First-principles data

We ran r2SCAN+D3(BJ) on a neutral Sn monovacancy (site 2 of 2) in trigonal Sn$_{4}$PtS$_{10}$ (No. 164) (45-atom supercell, elemental reference states) and found that its defect formation enthalpy ΔH$_{f}$ is 3.68 eV.

We ran HSE on a neutral Pd monovacancy (site 1 of 3) in orthorhombic Pd$_{5}$CuSn$_{2}$ (No. 55) (32-atom supercell, elemental reference states) (remark: doubtful: it includes the strain energy of another functional's geometry) and found that its defect formation enthalpy ΔH$_{f}$ is 1.41 eV.

We ran r2SCAN+D3(BJ)-ATM+SOC on a neutral Pt monovacancy (site 2 of 4) in tetragonal Ca$_{2}$Pt$_{7}$GaSi$_{3}$ (No. 119) (26-atom supercell, elemental reference states) (remark: doubtful: it includes the strain energy of another functional's geometry) and found that its defect formation enthalpy ΔH$_{f}$ is 2.61 eV.

We ran r²SCAN on a neutral Hf-on-Pt antisite in MgHfPt2Sb2 (Fdd2) (24-atom cell, from the pure elements) and found that its defect formation enthalpy ΔH$_{f}$ is 4.76 eV.

When the neutral Pt self-interstitial in trigonal HfPt$_{4}$Se$_{10}$ (No. 164) (45-atom supercell, elemental reference states) is calculated with DFT-LDA (remark: doubtful: it includes the strain energy of another functional's geometry), the defect formation enthalpy ΔH$_{f}$ is 0.45 eV.

When a neutral Sr vacancy in Sr2RuCoSi2 (P-4m2) (24-atom cell, from the pure elements) is calculated with OFR2 (remark: doubtful: it includes the strain energy of another functional's geometry), the defect formation enthalpy ΔH$_{f}$ is 2.37 eV.

When a neutral Se-on-Hg antisite (next to 4 Te) in Hg2SeTe (R3m) (32-atom cell, from the pure elements) is calculated with HSE (remark: doubtful: it includes the strain energy of another functional's geometry), the defect formation enthalpy ΔH$_{f}$ is 1.86 eV.

When a neutral Xe interstitial in CaIn2PbCl6 (R3) (30-atom cell, from the pure elements) is calculated with OFR2 (remark: doubtful: it includes the strain energy of another functional's geometry), the defect formation enthalpy ΔH$_{f}$ is 0.41 eV.